DFT results

crystal, space group, case, method, remark, summed spin population Σρ(C) [electrons], summed spin population Σρ(Rh) [electrons], summed spin population Σρ(Si) [electrons]
4H-SiC, P63mc, "Rh on Si's site, 4H polytype, charge -1, spin 1, on the hexagonal site of Si, about Cs symmetry", DD-PBE0 on HSE06 geometries, the ground state is unsure, 0.79, 0.86, 0.35